With hybrid DFT (HSE06), we obtain for the (3 1 1) facet of Cu$_3$Ge [Pm-3m, no. 221] (11.0 Å slab) (remark: doubtful: it includes the strain energy of another functional's geometry) a surface formation energy of 1.24 J/m^2. With DFT (PBEsol), we obtain for the (1 0 0) facet of Ti$_3$PdAl$_2$ [Cmmm, no. 65] (9.5 Å slab) a vacuum work function of 4.12 eV. Calculations on a sheet of AsP with DFT (r2SCAN) yield a VBM depth below vacuum of 6.01 eV. With hybrid DFT (HSE06), we obtain for BeCdSe$_2$ [I-42d, no. 122] a volume of 22.1 Å^3/atom. Calculations on Cu$_{Mg}$ (site 2 of 2) in Mg$_3$CdO$_4$ [Pmn2$_1$, no. 31] (substituted fraction x = 1/12) with B1WC yield a theoretical max. energy gap near E$_F$ of 2.440 eV, a theoretical HOMO-LUMO energy gap ΔE$_{HL}$ of 2.440 eV, a net spin magnetisation per cell of 1 Bohr magnetons and a largest atomic spin magnetic moment of 0.712 Bohr magnetons. Calculations on the N_O defect (site 2 of 3) in RbSO₂H [C2/m] (1 in 16) with DFT (r2SCAN) yield a cell parameter a of 10.41 angstrom, a b-axis lattice constant of 5.948 angstrom, a c-axis length of 11.90 angstrom, a ⟨d$_{NN}$⟩ at the dopant site of 1.539 angstrom and a change in cell volume per atom of 1.057 %. Calculations on the (0 1 0) facet of Y$_3$RhNi [P2$_1$/m, no. 11] (3.9 Å slab) with DFT (PBEsol) yield a density of states N(E) averaged over approximately E$_F$ ± 0.2 eV of 0.686 states/eV per atom. With PET-MAD-S 1.6 (machine-learned potential), we obtain for IrPd$_5$ [P-6m2, no. 187] an E$_{form}$ of 0.07 eV per atom. Calculations on Ta substituting for Ti (14-fold site) in TiW [I4/mmm] (1 in 16) with DFT (PBEsol) yield an energy of substitution of -0.03 eV. Calculations on S$_{Te}$ in SbTeBr [P3m1, no. 156] (substituted fraction x = 1/9) with HSE06+D3(BJ) (remark: doubtful: it includes the strain energy of another functional's geometry) yield an energy of substitution of -0.10 eV. With PET-MAD-S 1.6 (machine-learned potential), we obtain for Cu$_{Pt}$ in Pt$_6$Pd$_2$B [Fm-3m, no. 225] (substituted fraction x = 1/24) an energy of substitution of 0.00 eV. Calculations on the (010) surface of Mg2C3 [C2/m] (9.3 Å film) with DFT (PBEsol) yield a surface formation energy of 0.78 J/m^2.